Calculated properties

crystal & space group & functional & remark & mixing enthalpy with respect to Cm HfPt2Se5Te and Cm HfPt2S5Te [meV per atom] \\
\hline
monoclinic HfPt2S3Se2Te & Cm, monoclinic & PET-OMAD-S (machine-learned potential) & doubtful: it includes the strain energy of another functional's geometry & -7.623 \\
monoclinic HfPt2S2Se3Te & Cm, monoclinic & PBE+D3(BJ) & - & -6.804 \\